crystal; symmetry; system; theory; result
AgGaOTe; R3m; at 2 GPa; DFT (PBE); DOS near EF (about ±0.2 eV) 0.316 states/eV per atom
ordered W₀.₅Mo₀.₅Se₂; P6̄m2; +3.6% biaxial strain in the (0001) plane, other dimensions held; PBE+D3(BJ); "mean NN distance 2.558 angstrom; minimum distance from W to its nearest neighbors 2.561 angstrom; maximum first-shell W–neighbour separation r_max 2.561 angstrom"
Sb₂OS₂; -; two-dimensional crystal; hybrid DFT (HSE06); valence band maximum below the vacuum level 5.91 eV
NaBiS₂; I4₁/amd; -; DFT (r2SCAN); volume 23.3 Å³/atom